Computed values

At the r²SCAN level, Nb$_{5}$Si$_{2}$As [I4/mcm] shows a Re ε$_{r}$ at 633 nm wavelength of -0.49 and an imaginary dielectric function ε$_{2}$(633 nm) of 18.
At the r²SCAN level, AuZr4N3 [P63/mmc] shows a Re ε$_{r}$ at 633 nm wavelength of -6.7 and an imaginary dielectric function ε$_{2}$(633 nm) of 14.
According to r²SCAN, Pd$_{8}$YCaB$_{2}$ [P6/mmm] has a Re ε$_{r}$ at 633 nm wavelength of -7.4 and an imaginary dielectric function ε$_{2}$(633 nm) of 20.
At the r²SCAN level, Ni$_{2}$Y$_{2}$Te [P-6m2] shows a Re ε$_{r}$ at 633 nm wavelength of 4.4 and an imaginary dielectric function ε$_{2}$(633 nm) of 12.
At the r²SCAN level, AuNiTa [Imm2] shows a Re ε$_{r}$ at 633 nm wavelength of 13 and an imaginary dielectric function ε$_{2}$(633 nm) of 20.
At the r²SCAN level, Ca2Zn3Ge [Pmc21] shows a Re ε$_{r}$ at 633 nm wavelength of 1.7 and an imaginary dielectric function ε$_{2}$(633 nm) of 25.
At the r²SCAN level, CuPtSc$_{2}$ [Fm-3m] shows a Re ε$_{r}$ at 633 nm wavelength of -3.1 and an imaginary dielectric function ε$_{2}$(633 nm) of 5.6.
At the r²SCAN level, YRuRh2Ga4 [R-3m] shows a Re ε$_{r}$ at 633 nm wavelength of -0.57 and an imaginary dielectric function ε$_{2}$(633 nm) of 19.
According to r²SCAN, La2Zn3GaAl4 [P-4m2] has a Re ε$_{r}$ at 633 nm wavelength of 0.68 and an imaginary dielectric function ε$_{2}$(633 nm) of 29.
According to r²SCAN, GdNiAl [P-62m] has a Re ε$_{r}$ at 633 nm wavelength of -0.49 and an imaginary dielectric function ε$_{2}$(633 nm) of 22.
According to r²SCAN, full-Heusler SnNi$_{2}$Lu has a Re ε$_{r}$ at 633 nm wavelength of -6.1 and an imaginary dielectric function ε$_{2}$(633 nm) of 18.
According to r²SCAN, Sc3Ni7Cu2 [R-3m] has a Re ε$_{r}$ at 633 nm wavelength of -10 and an imaginary dielectric function ε$_{2}$(633 nm) of 23.
At the r²SCAN level, Ru4ZnAl5 [P4/mmm] shows a Re ε$_{r}$ at 633 nm wavelength of 1.6 and an imaginary dielectric function ε$_{2}$(633 nm) of 13.
At the r²SCAN level, Pt$_{3}$Ni$_{2}$La [P6/mmm] shows a Re ε$_{r}$ at 633 nm wavelength of -9.0 and an imaginary dielectric function ε$_{2}$(633 nm) of 24.
According to r²SCAN, Ta3Cu3N [Fd-3m] has a Re ε$_{r}$ at 633 nm wavelength of -0.01 and an imaginary dielectric function ε$_{2}$(633 nm) of 18.
At the r²SCAN level, MgNbB4 [P6/mmm] shows a Re ε$_{r}$ at 633 nm wavelength of 0.64 and an imaginary dielectric function ε$_{2}$(633 nm) of 19.
At the r²SCAN level, Sr4Mg3Ga2 [C2/m] shows a Re ε$_{r}$ at 633 nm wavelength of -8.0 and an imaginary dielectric function ε$_{2}$(633 nm) of 12.
At the r²SCAN level, Pd$_{4}$BaAs$_{2}$ [Cmmm] shows a Re ε$_{r}$ at 633 nm wavelength of 1.1 and an imaginary dielectric function ε$_{2}$(633 nm) of 12.
At the r²SCAN level, Zn$_{3}$Pt$_{2}$NiLa$_{3}$ [P-62m] shows a Re ε$_{r}$ at 633 nm wavelength of -5.1 and an imaginary dielectric function ε$_{2}$(633 nm) of 14.
According to r²SCAN, Mg4Pd5In [P4/mmm] has a Re ε$_{r}$ at 633 nm wavelength of -8.9 and an imaginary dielectric function ε$_{2}$(633 nm) of 6.5.
According to r²SCAN, UB12 [Fm-3m] has a Re ε$_{r}$ at 633 nm wavelength of 8.1 and an imaginary dielectric function ε$_{2}$(633 nm) of 12.
According to r²SCAN, In$_{2}$Pd$_{3}$Hf [Cmmm] has a Re ε$_{r}$ at 633 nm wavelength of -0.44 and an imaginary dielectric function ε$_{2}$(633 nm) of 18.
According to r²SCAN, Ag$_{5}$As [Cm] has a Re ε$_{r}$ at 633 nm wavelength of -15 and an imaginary dielectric function ε$_{2}$(633 nm) of 23.
At the r²SCAN level, HfTiRh2 [P4/mmm] shows a Re ε$_{r}$ at 633 nm wavelength of 1.8 and an imaginary dielectric function ε$_{2}$(633 nm) of 17.